{"compound": "a rearranged form of bare C54-TiSi2(001), after adsorbing 5.1 H per nm²", "system": "1.57 nm² cell", "method": "r2SCAN+rVV10", "mean Bader charge (added H bonded to 1 Si and 1 Ti) [e]": -0.67, "mean H-Si bond length (added H bonded to 1 Si and 1 Ti) [Å]": 1.616, "mean H-Ti bond length (added H bonded to 1 Si and 1 Ti) [Å]": 1.942}
{"compound": "C", "space_group": "Fd-3m", "system": "Ag on C's site, neutral, 3 unpaired electrons, 1e20 defects/cm³", "method": "r2SCAN + T-matrix and Boltzmann transport", "remark": "this method missed its lab check; leaves out scattering by the defect's spin or reorientation", "κL reduction at 300 K [%]": 78, "increase in thermal resistivity at 300 K [m K/kW]": 1.5}
{"compound": "reaction MoO2I2⁺(g) → MoOI2⁺(g) + O(g)", "method": "ωB97M-V//ωB97X-D3(BJ)", "remark": "not checked against measurements", "E_diss at 0 K [eV]": 4.64}
{"compound": "gaseous BCl3(NHMe2)", "system": "name: trichloro(dimethylamine)boron", "method": "binary-encounter-Bethe (BEB) theory on Hartree-Fock orbitals with an ωB97M-V threshold", "remark": "not checked against measurements", "k_ion (Maxwellian electrons, kBT = 2 eV) [m³/s]": 3.2e-16, "k_ion (Maxwellian electrons, kBT = 3 eV) [m³/s]": 3e-15, "k_ion (Maxwellian electrons, kBT = 5 eV) [m³/s]": 2.2e-14, "k_ion (Maxwellian electrons, kBT = 10 eV) [m³/s]": 1.2e-13}
{"compound": "the Σ41 (338)[1-10] symmetric tilt grain boundary in bcc Mo", "method": "r2SCAN", "radius of the largest sphere that contains no nucleus [Å]": 2.20}
{"compound": "the reaction CHCHCHCHCH* → CHCHCCHCH* + H* on Al-terminated θ-CuAl2(001)", "method": "optB88-vdW//rev-vdW-DF2", "remark": "not checked against measurements", "reaction energy with each species adsorbed separately [eV]": 0.05}
{"compound": "surface step CH2CHCHCH2O* + O* → CH2CHCHCHO* + OH* on the (211) face of rhodium", "method": "harmonic transition-state theory on rev-vdW-DF2", "remark": "this method missed its lab check on barriers", "log10 of the forward rate constant in s⁻¹ at 200 °C, per site at unit coverages": 1.0, "log10 of the forward rate constant in s⁻¹ at 300 °C, per site at unit coverages": 3.1, "log10 of the forward rate constant in s⁻¹ at 400 °C, per site at unit coverages": 4.6, "log10 of the reverse rate coefficient in s⁻¹ per surface site at 300 °C, for unit coverages of the reacting species": -5.4}
{"compound": "amorphous HfO2 surface bearing 6.7 OH groups per nm²", "system": "reaction OH* + toluidine → C7H8N* + H2O (toluidine = p-toluidine), surface cell area 1.19 nm², p = 10 Pa", "method": "transition-state theory on optB88-vdW//r2SCAN+rVV10", "remark": "not checked against measurements; one patch of a glass that a learned potential made; with estimated vibrations", "Arrhenius desorption energy E_des of the gaseous product, T = 250 °C [eV]": 0.89, "decadic logarithm of the rate constant for release of the gaseous product from the surface in s⁻¹ at 250 °C": 8.0}